First-principles data

r²SCAN+SOC predicts that Rh2CaSi2 in I4/mmm, #139 has a theoretical energy gap of 0.00 eV.
LAK gives CdMgSe2 in R-3m, #166 a theoretical energy gap of 1.40 eV.
HSE12 gives Zn2KCsAs2 (11-20) in P-3m1, #164 (6.3 Å slab) a theoretical energy gap of 1.77 eV.
M05 gives GaGeO3 in P-31m a theoretical energy gap of 4.73 eV.
HSE predicts that ScMg4Ca3 (110) in P4/mmm, #123 (8.0 Å slab) has a theoretical energy gap of 0.00 eV.
DSH predicts that AlNi2Hf2As in I-42d, #122 has a theoretical energy gap of 0.27 eV.
r²SCAN gives CaCuP2 in Cmcm a theoretical energy gap of 0.00 eV.
HSEsol predicts that NiLaCa2 (110) in P4mm, #99 (10.0 Å slab) has a theoretical energy gap of 0.00 eV.
r²SCAN gives AuAsTe4 in C2/m, #12 a theoretical energy gap of 0.00 eV.
MVS gives Cr2WV in Fm-3m, #225 a theoretical energy gap of 0.00 eV.
r²SCAN gives In6AuPd5 in P2/m, #10 a theoretical energy gap of 0.00 eV.
DFT-LDA predicts that ScIn3AlN5 in Imm2 has a theoretical energy gap of 0.64 eV.